r2SCAN+rVV10 with HSE06 band edges predicts that an AgIn5Se8 (001) [P-42m]/ZnSe (110) [F-43m] junction has a barrier height for holes going from AgIn5Se8 to ZnSe of 0.440 eV and a barrier height for electrons going from ZnSe to AgIn5Se8 of -0.721 eV.